1. fluorinated m-HfO2(-111) slab with 18.3 F atoms per nm² of surface, F atom (in F3S, which has no bond to the surface; bonded to S; one of 3 alike) of reacted SF4 (split into F3S (with no bond to the surface) and F (on Hf)), coverage 0.76 per nm²: r²SCAN ΔSCF on r²SCAN+rVV10 geometries (remark: its lab check passed, but had no case like this; the surface is metastable, as it has a lower form; other products may be lower) F 1s binding energy (referenced to the vacuum level of the adsorbate-free surface, calibrated to one measured line) 695.92 eV
2. SiGe (F-43m) with Be on 1.56% of the Si sites (3.7×10²⁰ cm⁻³), ordered alloy, periodic array of neutral dopants, at the undoped r2SCAN lattice, no spin-orbit coupling: r2SCAN (remark: the same calculation in HSE06 missed its lab check) optical effective mass of the valence-band holes 0.328 m_e, unscreened plasma frequency 1.75 eV